DFT results

r2SCAN meta-GGA gives a (100)-oriented surface of ordered Ga0.6Al0.4As (I-4m2) (8.0 Å film) an ionization energy of 5.38 eV.

HISS gives the (11-20) surface of Cd4HgSTe4 (R3m) (6.8 Å film) an ionization energy of 5.97 eV.

TASK gives the (110) surface of Fr2TeS2 (Cmc21) (12.8 Å film) an ionization energy of 3.41 eV.

r²SCAN+D3(BJ) gives a (010)-oriented surface of copper oxide Cu2O3 (Fdd2) (11.9 Å film) an ionization energy of 6.90 eV.

HSEsol gives a sheet of ScOBr (Pmmn) (2 layers) an ionization energy of 8.09 eV.

DFT-LDA gives an As atom occupying a Se lattice site (AsSe) (site 1 of 2) in a sheet of In2SSe2 (1 in 8) (remark: doubtful) an ionization energy of 5.82 eV.

r²SCAN+SOC predicts that a (010)-oriented surface of imiterite (Ag2HgS2) (P2_1/c) (7.9 Å film) has an ionization energy of 5.49 eV.

r2SCAN meta-GGA predicts that a (010)-oriented surface of lanthanum cobalt carbide LaCoC2 (Cc) (5.4 Å film) has an ionization energy of 2.84 eV.

HISS gives an atomically thin sheet of In3SeF7 (P3m1) (2 layers) (remark: doubtful) an ionization energy of 8.47 eV.

sX-LDA predicts that an atomically thin sheet of ordered Hf0.5Zr0.5SSe (Cm) (1 layer) (remark: doubtful) has an ionization energy of 6.45 eV.

r2SCAN meta-GGA gives a (100)-oriented surface of RbIO2F2 (Pca2_1) (8.4 Å film) an ionization energy of 6.65 eV.

r²SCAN+D3(BJ) predicts that a P atom occupying a Te lattice site (PTe) in a sheet of MoSeTe (1 in 12) (remark: doubtful) has an ionization energy of 5.16 eV.

DFT-LDA predicts that the (010) surface of TlGaO2 (Ima2) (4.0 Å film) has an ionization energy of 5.53 eV.

r²SCAN+D3(BJ) gives a (001)-oriented surface of scandium silver telluride ScAgTe2 (P-42_1m) (4.6 Å film) an ionization energy of 5.91 eV.

optB88-vdW predicts that a (100)-oriented surface of barium iodide BaI4 (P-1) (17.2 Å film) has an ionization energy of 5.88 eV.

DFT (PBEsol) gives a (010)-oriented surface of beryllium zinc sulfide BeZnS2 (Pmn2_1) (21.7 Å film) an ionization energy of 5.98 eV.